LiCo6B4 (P-6m2) / MACE-MPA-0 (machine-learned potential) / minimum optical phonon frequency ω$_{min}$ at the Γ point (imaginary modes negative) 134.0 1/cm
cubic rubidium selenide / PET-MAD-S 1.6 (machine-learned potential) / minimum optical phonon frequency ω$_{min}$ at the Γ point (imaginary modes negative) 75.87 1/cm
niobium diselenide, 2D form / PBE / minimum optical phonon frequency ω$_{min}$ at the Γ point (imaginary modes negative) 124.4 1/cm
monoclinic Zn$_{4}$GeS$_{6}$ (Cc) / MACE-MPA-0 (machine-learned potential) / minimum optical phonon frequency ω$_{min}$ at the Γ point (imaginary modes negative) 52.66 1/cm
hexagonal lead telluride (P6$_{3}$/mmc), -4.5% biaxial strain in the (0001) plane / LDA / minimum optical phonon frequency ω$_{min}$ at the Γ point (imaginary modes negative) 33.14 1/cm
ScYO3 (R32) / SevenNet-l3i5 (machine-learned potential) / minimum optical phonon frequency ω$_{min}$ at the Γ point (imaginary modes negative) 155.3 1/cm
Mo4S2Se3Te3 (P3m1) / PBE+D3(BJ) / minimum optical phonon frequency ω$_{min}$ at the Γ point (imaginary modes negative) 19.86 1/cm
Pb2HfZrO6 (I4/m) / SevenNet-0 (machine-learned potential) / minimum optical phonon frequency ω$_{min}$ at the Γ point (imaginary modes negative) -89.09 1/cm